Simulation summary

Formula & Space group & Case & Functional & Remark & Energy of substitution [eV] \\
\hline
NaFeS2O8 & C2/m & cobalt on the iron site, 1 out of 4 & DFT-r2SCAN & not the ground state & 1.49 \\